Computed values

ThTeF$_{2}$ [P2$_{1}$/m]
functional: r²SCAN+D4
V/N: 20.8 A^3/atom

Be9H4O7 [I-4m2]
functional: r²SCAN+rVV10
magnetic moment per atom: 0.00 μ_B/atom

H in Cu with 1000 ppm Ti at 275 °C
functional: DFT (PBE)
diffusion barrier: 0.355 eV
trap binding energy: 0.177 eV

Pb$_{3}$ZnTi$_{3}$Ge$_{2}$O$_{14}$ [P321]
functional: DFT (r2SCAN)
ΔE$_{f}$: -2.23 eV atom⁻¹

RhIr2Te4Se2 [C2/m]
functional: DFT (PBEsol)
V/N: 22.0 A^3/atom

Th(NH$_{2}$)N [P2$_{1}$], (100) slab
functional: r²SCAN+rVV10
specific surface energy: 0.67 J/m^2

SrLu4Rh5 [P4/mmm], (001) surface
functional: DFT (PBE)
specific surface energy: 0.69 J/m^2

Na$_{2}$TiCl$_{6}$ [P-31m]
functional: r²SCAN+rVV10
DOS effective mass of electrons m$_{de}$: 12.28 m0
minimum directional electron effective mass: 6.70 m0
heaviest principal electron mass: 7.98 m0
splitting between the lowest and next conduction bands at the conduction band minimum: 0.11 eV
valence-band DOS effective mass: 6.14 m0
m$_{h}$* along the lightest direction: 1.23 m0